DFT results

Q: What does r2SCAN+rVV10 give for the reaction N-GaMe2* + N → N-GaMe(CH2)* + NH (hydrogen abstraction by a radical; following N-H* + GaMe3 → N-GaMe2* + CH4; the grafted Ga is bonded to one N and one NH2 of the surface) on NH₂/H-terminated GaN(101̄0) (one NH₂ per surface Ga, one H per surface N) (lateral cell size 0.99 nm²) (remark: charges from the smooth valence density)?
A: The Bader atomic charge on the reacting C centre at the saddle point is -0.52 e, the Bader atomic charge on the reacting H centre at the saddle point is 0.30 e and the Bader atomic charge on the reacting N centre at the saddle point is -0.31 e.